1. W2IrRh, (110) film, about 8 Å thick, with Co for the outermost Rh: HSEsol (remark: doubtful) E_vac − E_F 4.71 eV